Compound & System & Theory & Remark & Reaction energy per F atom for HF(g) → F* + ½ H2(g), negative if exothermic [eV] \\
\hline
layer of atomic F on the Al-terminated γ-TiAl(110) surface & indices of the four-atom cell, 10.2 F atoms/nm² & rev-vdW-DF2 & this method missed its lab check on pure metals & -1.76 \\
layer of atomic F on the Si/Ti-terminated C54-TiSi2(131) surface & axes a < b < c, 9.5 F atoms/nm² & BEEF-vdW on rescaled rev-vdW-DF2 geometries & the same calculation in rev-vdW-DF2 missed its lab check on pure metals; metastable, as a structure with a displaced host atom lies lower & -1.31 \\
layer of atomic F on the Si-terminated tetragonal WSi2(112) surface & F areal density 4.8 atoms nm⁻² & r2SCAN+rVV10 on rescaled rev-vdW-DF2 geometries & the same calculation in rev-vdW-DF2 missed its lab check on pure metals & -1.85 \\
vicinal Rh(211) surface covered by a layer of atomic F & F areal density 5.6 atoms nm⁻² & r2SCAN+rVV10 on rescaled rev-vdW-DF2 geometries & the same calculation in rev-vdW-DF2 missed its lab check on pure metals; the slab may have a lower magnetic state & -0.40 \\
a layer of atomic F on the Mo/Si-terminated tetragonal MoSi2(110) surface & 5.6 F atoms/nm² & BEEF-vdW on rescaled rev-vdW-DF2 geometries & the same calculation in rev-vdW-DF2 missed its lab check on pure metals & -0.97 \\
adsorbed layer of atomic fluorine on the Al-terminated RuAl(100) surface & F areal density 5.6 atoms nm⁻² & BEEF-vdW on rescaled rev-vdW-DF2 geometries & the same calculation in rev-vdW-DF2 missed its lab check on pure metals; has an imaginary mode, so a lower structure may lie near & -1.95 \\